SevenNet-l3i5 (machine-learned potential) gives the vanadium nickel carbide VNiC (space group P6̄2m) (remark: doubtful: it relaxed to a cell whose proportions differ from the given one's by over 8%) a lowest ω_opt(Γ) (< 0 if imaginary) of -144.1 1/cm.